First-principles data

## clean Si(001)-2×1, strained by −3.0% in its plane, neutral C atom on Si's site, 2.22 nm² cell
r2SCAN+rVV10 results
Hirshfeld charge of the C atom (in the ninth atomic layer): -0.26 e